Simulation summary

rhombohedral Rb₂PbSe₂O₈ in R-3m was studied in GGA-PBEsol, where its bulk modulus equals 39 GPa. Within MACE-MPA-0 (machine-learned potential), tetragonal Ba₄CaO₅ in I4/m is found to have a bulk modulus of 66 GPa. rhombohedral ZrB₂C in R-3m was studied in LDA, where its bulk modulus equals 227 GPa. Within GAM, RaO in P63mc is found to have a bulk modulus of 42 GPa. Within HSEsol, monoclinic LaAuAl in C2/m is found to have a bulk modulus of 63 GPa. tetragonal NaLaHf₂O₆ in P4/mmm was studied in MACE-MPA-0 (machine-learned potential), where its bulk modulus equals 173 GPa. cubic CrIr₇ in Fm-3m was studied in HSE, where its bulk modulus equals 354 GPa. hexagonal K₂In in P6/mmm was studied in HSE, where its bulk modulus equals 8 GPa.